First-principles data

Y$_{3}$AsS$_{2}$(10$\bar{1}$0) surface (space group #164), film thickness 3.4 Å | SOGGA (remark: doubtful) | density of states within about 0.2 eV of the Fermi level: 0.205 states/eV per atom
NiAu2Zn2 (space group C2/m) | SevenNet-l3i5 (machine-learned potential) | lowest optical phonon at the zone centre (negative if imaginary): 50.06 cm⁻¹
CoNi$_{2}$Al$_{2}$(001) surface (space group #139), film thickness 14.4 Å | DFT-LDA | density of states within about 0.2 eV of the Fermi level: 0.589 states/eV per atom
CaCuBi(100) surface (space group #129), film thickness 11.3 Å | TM | density of states within about 0.2 eV of the Fermi level: 0.198 states/eV per atom
YSc$_{4}$Pd$_{5}$(110) surface (space group #123), film thickness 4.7 Å | r2SCAN meta-GGA | density of states within about 0.2 eV of the Fermi level: 0.783 states/eV per atom
TaCo$_{3}$(100) surface (space group #139), film thickness 7.2 Å | DFT (PBEsol) | work function: 4.55 eV
Ti$_{3}$FeIr$_{2}$ (space group #123), Mg on the Ti site (13-fold site), 16.7% Mg doping | DFT (PBEsol) | density of states within about 0.4 eV of the Fermi level: 0.665 states/eV per atom
NbCo$_{2}$Cu (space group #225) | HSE06 hybrid DFT | density of states within about 0.4 eV of the Fermi level: 0.229 states/eV per atom
hafnium trisulfide (HfS$_{3}$) (space group #11), Y on the Hf site, 1 out of 8 | DFT-LDA (remark: doubtful: it includes the strain energy of another functional's geometry) | substitution energy: 0.54 eV
MnRu$_{2}$Sb (space group #225), Cr on the Mn site, 1 out of 8 | HSE06 hybrid DFT (remark: doubtful: it includes the strain energy of another functional's geometry) | substitution energy: 0.23 eV
Sc$_{2}$Al$_{3}$N$_{5}$ (space group #44), C on the N site (next to 4 Al), 1 out of 25 | DFT (PBEsol) | substitution energy: 4.72 eV
Sc2Ga3AlN6 (space group Cmmm) | r2SCAN meta-GGA | energy of formation: -0.98 eV/atom